DFT results

When O substituting for F in NaRhF6 (Fm-3m) (16.7% O) is calculated with DFT-r2SCAN, the near-E$_{F}$ spin polarization is 27.87 %, the total spin magnetic moment of the cell is 3 Bohr magnetons and the largest atomic spin magnetic moment is 1.171 Bohr magnetons.
We ran DFT-r2SCAN on KAu$_{2}$PSe$_{4}$ (No. 23) and found that its volume is 28.5 Å^3/atom.
When Fe$_{3}$Ni$_{7}$ (No. 12) is calculated with PET-OMat-S (machine-learned potential), the volume is 11.1 Å^3/atom.
When a nanosheet of Hf$_{3}$SnS$_{8}$ (No. 10) (number of layers: 1) is calculated with DFT (LDA), the theoretical minimum vertical band gap is 1.335 eV.
We ran DFT-r2SCAN on SrNiO3 (P63mc) and found that its volume is 12.0 Å^3/atom.
We ran DFT-r2SCAN on Pd substituting for Ru (site 1 of 3) in Sc6Ru5Fe (C2/m) (1 in 10) and found that its substitution energy E$_{sub}$ is -1.12 eV.
When LaZn$_{4}$Ga$_{2}$ (No. 10) is calculated with DFT-r2SCAN, the lattice constant a is 4.235 Å, the b is 4.205 Å, the c is 7.373 Å, the crystal density is 7.125 g/cm3, the mean nearest-neighbor separation is 2.638 Å and the mean interatomic distance between lanthanum and its 16 nearest neighbouring atoms is 3.328 Å.
When B$_{3}$PAsSb (No. 8) is calculated with DFT-PBEsol, the ΔH$_{f}$ is 0.03 eV atom⁻¹.
We ran r2SCAN+SOC on Ti at the W position (Ti$_{\mathrm{W}}$) in BaW$_{4}$O$_{12}$ (No. 229) (substitution level 1/8) and found that its near-Fermi-level density of states (DOS, window half-width ≈ 0.4 eV) is 0.118 states/eV per atom.
We ran DFT-r2SCAN on Pt substituting for Pd (next to 8 Zr) in HfZr3Pd2 (P4mm) (1 in 8) and found that its lattice constant a is 3.314 Å, its c is 10.82 Å, its average nearest-neighbor distance at the 8-coordinate dopant site is 2.895 Å and its per-atom volume change ΔV/V$_{0}$ is -0.071 %.
We ran Hartree-Fock on Ti at the In position (Ti$_{\mathrm{In}}$) (site 1 of 4) in In$_{4}$Ga$_{2}$PAs$_{5}$ (No. 1) (substitution level 1/12) and found that its total spin magnetic moment of the cell is 1 Bohr magnetons and its largest atomic spin magnetic moment is 0.962 Bohr magnetons.
We ran DFT-r2SCAN on NbNi (Pmma) and found that its lattice constant a is 4.366 Å, its b is 2.698 Å, its c is 4.765 Å, its crystal density is 8.967 g/cm3, its mean nearest-neighbor separation is 2.619 Å and its mean interatomic distance between nickel and its 12 nearest neighbouring atoms is 2.696 Å.
We ran DFT-r2SCAN on O substituting for F (site 1 of 2) in NaCoF3 (Cmcm) (1 in 18) and found that its total spin magnetic moment of the cell is 19 Bohr magnetons and its largest atomic spin magnetic moment is 2.805 Bohr magnetons.
We ran DFT-HSE06 on Cs$_{6}$KNaS$_{4}$ (No. 121) and found that its crystal density is 3.273 g/cm3, its mean nearest-neighbor separation is 3.376 Å, its lattice constant a is 7.950 Å, its c is 15.86 Å, its mean interatomic distance between potassium and its 4 nearest neighbouring atoms is 3.464 Å and its mean interatomic distance between sodium and its 4 nearest neighbouring atoms is 3.283 Å.
We ran r2SCAN+D3(BJ) on Cl at the S position (Cl$_{\mathrm{S}}$) (site 1 of 4) in W$_{3}$SnS$_{4}$Se$_{4}$ (No. 6) (substitution level 1/8) and found that its lattice constant a is 5.985 Å, its b is 3.322 Å, its c is 12.46 Å, its average nearest-neighbor distance at the 3-coordinate dopant site is 2.515 Å and its per-atom volume change ΔV/V$_{0}$ is -0.402 %.
We ran DFT-r2SCAN on a neutral F vacancy (V$_{\mathrm{F}}$) in RbNaHgF$_{6}$ (No. 149) (vs. pure elements, 27 atoms/cell) and found that its formation enthalpy is 0.31 eV.